DFT results

formula, space group, case, expt., functional, result
tetragonal intermetallic CaHfIr, #129, "Nb-for-Hf substitution (Nb_{Hf}), 1 of 8 replaced", -, r2SCAN+SOC, D(E) averaged from about 0.4 eV below to about 0.4 eV above E_F 0.840 states/eV per atom
Sr2SbSnP, P21/m, -, -, OFR2, CBM effective mass 0.20 m0
KTaO3, C2/m, "neutral O vacancy (site 2 of 3), 30-atom cell", KTaO3 (Pm-3m): band gap = 3.6 eV (n-type), hybrid DFT (HSE06), calculated largest gap near E_F 3.168 eV; calculated HOMO-LUMO energy gap ΔE_HL 1.516 eV; total spin magnetic moment of the cell 2 Bohr magnetons
A15 Fe, Pm-3n, "neutral Fe vacancy (14-fold site), 32-atom cell", -, DFT (r2SCAN), mean outward NN displacement Δr around the defect -0.004 Å; maximum change in position of a host atom 0.181 Å